{"formula": "orthorhombic Ba₃AgAu₃", "sg": "Imm2", "xc": "r²SCAN", "mean Bader effective charge Q_B of Ba [e]": 1.26, "mean Bader effective charge Q_B of Ag [e]": -0.53, "mean Bader effective charge Q_B of Au [e]": -1.08}
{"formula": "orthorhombic K₂PdBr₂Cl₂", "sg": "Cmmm", "xc": "r²SCAN+rVV10", "mean Bader effective charge Q_B of K [e]": 0.85, "mean Bader effective charge Q_B of Pd [e]": 0.53, "mean Bader effective charge Q_B of Br [e]": -0.52, "mean Bader effective charge Q_B of Cl [e]": -0.61}
{"formula": "monoclinic Fr₅KH₆", "sg": "C2/m", "xc": "r²SCAN+rVV10", "mean Bader effective charge Q_B of Fr [e]": 0.75, "mean Bader effective charge Q_B of K [e]": 0.80, "mean Bader effective charge Q_B of H [e]": -0.76}
{"formula": "monoclinic Ag₂In", "sg": "C2/c", "xc": "r²SCAN", "mean Bader effective charge Q_B of Ag [e]": -0.17, "mean Bader effective charge Q_B of In [e]": 0.34}
{"formula": "hexagonal Ca₂CuBe₂P₃", "sg": "P6₃/mmc", "xc": "r²SCAN", "mean Bader effective charge Q_B of Ca [e]": 1.43, "mean Bader effective charge Q_B of Cu [e]": -0.12, "mean Bader effective charge Q_B of Be [e]": 1.60, "mean Bader effective charge Q_B of P [e]": -1.98}
{"formula": "hexagonal ZrPdAg", "sg": "P6₃/mmc", "xc": "r²SCAN", "mean Bader effective charge Q_B of Zr [e]": 1.70, "mean Bader effective charge Q_B of Pd [e]": -1.23, "mean Bader effective charge Q_B of Ag [e]": -0.48}
{"formula": "trigonal NaPbAlF₆", "sg": "P3̄1c", "xc": "r²SCAN", "mean Bader effective charge Q_B of Na [e]": 0.90, "mean Bader effective charge Q_B of Pb [e]": 1.67, "mean Bader effective charge Q_B of Al [e]": 2.64, "mean Bader effective charge Q_B of F [e]": -0.87}
{"formula": "orthorhombic W₃Al", "sg": "Cmcm", "xc": "r²SCAN", "mean Bader effective charge Q_B of W [e]": -0.50, "mean Bader effective charge Q_B of Al [e]": 1.51}
{"formula": "orthorhombic C₄H₈N₂O₄", "sg": "Pbca", "xc": "r²SCAN+rVV10", "mean Bader effective charge Q_B of C [e]": 1.23, "mean Bader effective charge Q_B of H [e]": 0.33, "mean Bader effective charge Q_B of O [e]": -1.23, "mean Bader effective charge Q_B of N [e]": -1.32}
{"formula": "orthorhombic Ba₂BiSe₄", "sg": "Pbam", "xc": "r²SCAN+rVV10", "mean Bader effective charge Q_B of Ba [e]": 1.43, "mean Bader effective charge Q_B of Bi [e]": 1.17, "mean Bader effective charge Q_B of Se [e]": -1.01}
{"formula": "Tl₂Cu(SeO₄)₂·6H₂O Tutton's salt", "xc": "r²SCAN+U", "mean Bader effective charge Q_B of Tl [e]": 0.85, "mean Bader effective charge Q_B of Cu [e]": 1.35, "mean Bader effective charge Q_B of H [e]": 0.64, "mean Bader effective charge Q_B of Se [e]": 2.94, "mean Bader effective charge Q_B of O [e]": -1.19}
{"formula": "orthorhombic AgPdCrO₄", "sg": "Imma", "xc": "r²SCAN+U", "mean Bader effective charge Q_B of Ag [e]": 0.76, "mean Bader effective charge Q_B of Pd [e]": 1.39, "mean Bader effective charge Q_B of Cr [e]": 1.87, "mean Bader effective charge Q_B of O [e]": -1.01}
{"formula": "La2PdPt3Al4", "sg": "P-4m2", "xc": "r²SCAN", "mean Bader effective charge Q_B of La [e]": 1.61, "mean Bader effective charge Q_B of Pd [e]": -1.45, "mean Bader effective charge Q_B of Pt [e]": -2.91, "mean Bader effective charge Q_B of Al [e]": 1.74}
{"formula": "orthorhombic Ca₂PdN", "sg": "Cmcm", "xc": "r²SCAN", "mean Bader effective charge Q_B of Ca [e]": 1.39, "mean Bader effective charge Q_B of Pd [e]": -0.82, "mean Bader effective charge Q_B of N [e]": -1.95}
{"formula": "EuMg3SiN4", "sg": "I41/a", "xc": "r²SCAN", "mean Bader effective charge Q_B of Eu [e]": 1.41, "mean Bader effective charge Q_B of Mg [e]": 1.68, "mean Bader effective charge Q_B of Si [e]": 3.11, "mean Bader effective charge Q_B of N [e]": -2.39}
{"formula": "tetragonal Na₂BeSiS₄", "sg": "I4̄", "xc": "r²SCAN", "mean Bader effective charge Q_B of Na [e]": 0.87, "mean Bader effective charge Q_B of Be [e]": 1.68, "mean Bader effective charge Q_B of Si [e]": 2.69, "mean Bader effective charge Q_B of S [e]": -1.53}
{"formula": "orthorhombic SmCoGe₂", "sg": "Cmcm", "xc": "r²SCAN", "mean Bader effective charge Q_B of Sm [e]": 1.56, "mean Bader effective charge Q_B of Co [e]": -0.50, "mean Bader effective charge Q_B of Ge [e]": -0.53}
{"formula": "orthorhombic CsLaTeBr₂", "sg": "Cmcm", "xc": "r²SCAN+rVV10", "mean Bader effective charge Q_B of Cs [e]": 0.83, "mean Bader effective charge Q_B of La [e]": 1.86, "mean Bader effective charge Q_B of Te [e]": -1.20, "mean Bader effective charge Q_B of Br [e]": -0.75}
{"formula": "tetragonal gadolinium pyrosilicate (Gd₂Si₂O₇)", "sg": "P4₁2₁2", "xc": "r²SCAN", "mean Bader effective charge Q_B of Gd [e]": 2.22, "mean Bader effective charge Q_B of Si [e]": 3.32, "mean Bader effective charge Q_B of O [e]": -1.58}
{"formula": "monoclinic ScMgHfZr₃", "sg": "P2₁/m", "xc": "r²SCAN", "mean Bader effective charge Q_B of Sc [e]": 0.93, "mean Bader effective charge Q_B of Mg [e]": 1.09, "mean Bader effective charge Q_B of Hf [e]": -1.36, "mean Bader effective charge Q_B of Zr [e]": -0.22}
{"formula": "Cr2Ni6Rh", "sg": "Fmmm", "xc": "r²SCAN", "mean Bader effective charge Q_B of Cr [e]": 0.77, "mean Bader effective charge Q_B of Ni [e]": -0.16, "mean Bader effective charge Q_B of Rh [e]": -0.59}
{"formula": "Y5Ag2Si2", "sg": "Cmce", "xc": "r²SCAN", "mean Bader effective charge Q_B of Y [e]": 1.54, "mean Bader effective charge Q_B of Ag [e]": -1.83, "mean Bader effective charge Q_B of Si [e]": -2.02}
{"formula": "tetragonal MgMn₅O₈", "sg": "I4̄m2", "xc": "r²SCAN+U", "mean Bader effective charge Q_B of Mg [e]": 1.75, "mean Bader effective charge Q_B of Mn [e]": 1.75, "mean Bader effective charge Q_B of O [e]": -1.31}
{"formula": "monoclinic Na₂Po₅", "sg": "C2/m", "xc": "r²SCAN+rVV10", "mean Bader effective charge Q_B of Na [e]": 0.86, "mean Bader effective charge Q_B of Po [e]": -0.34}
{"formula": "trigonal Ba₃MgIr₂O₉", "sg": "P3̄m1", "xc": "r²SCAN", "mean Bader effective charge Q_B of Ba [e]": 1.59, "mean Bader effective charge Q_B of Mg [e]": 1.78, "mean Bader effective charge Q_B of Ir [e]": 2.00, "mean Bader effective charge Q_B of O [e]": -1.17}
{"formula": "Zr5BN4", "sg": "I4/m", "xc": "r²SCAN", "mean Bader effective charge Q_B of Zr [e]": 1.96, "mean Bader effective charge Q_B of B [e]": -2.07, "mean Bader effective charge Q_B of N [e]": -1.93}
{"formula": "monoclinic TlCmW₂O₈", "sg": "C2/c", "xc": "r²SCAN", "mean Bader effective charge Q_B of Tl [e]": 0.85, "mean net atomic charge of curium from Bader analysis [e]": 2.25, "mean Bader effective charge Q_B of W [e]": 3.07, "mean Bader effective charge Q_B of O [e]": -1.15}
{"formula": "orthorhombic LaPtAu", "sg": "Imm2", "xc": "r²SCAN", "mean Bader effective charge Q_B of La [e]": 1.67, "mean Bader effective charge Q_B of Pt [e]": -0.97, "mean Bader effective charge Q_B of Au [e]": -0.70}
{"formula": "monoclinic Ba₃B₂Se₆", "sg": "C2/m", "xc": "r²SCAN+rVV10", "mean Bader effective charge Q_B of Ba [e]": 1.48, "mean Bader effective charge Q_B of B [e]": 0.94, "mean Bader effective charge Q_B of Se [e]": -1.05}
{"formula": "rhombohedral NaZr₂AsTe₂", "sg": "R3̄m", "xc": "r²SCAN+rVV10", "mean Bader effective charge Q_B of Na [e]": 0.84, "mean Bader effective charge Q_B of Zr [e]": 1.65, "mean Bader effective charge Q_B of As [e]": -1.80, "mean Bader effective charge Q_B of Te [e]": -1.17}
{"formula": "monoclinic LiCeClF₄", "sg": "C2/m", "xc": "r²SCAN", "mean Bader effective charge Q_B of Li [e]": 0.92, "mean Bader effective charge Q_B of Ce [e]": 2.58, "mean Bader effective charge Q_B of Cl [e]": -0.57, "mean Bader effective charge Q_B of F [e]": -0.73}
{"formula": "LaCo2SbAs", "sg": "P4/nmm", "xc": "r²SCAN", "mean Bader effective charge Q_B of La [e]": 1.53, "mean Bader effective charge Q_B of Co [e]": -0.14, "mean Bader effective charge Q_B of Sb [e]": -0.64, "mean Bader effective charge Q_B of As [e]": -0.60}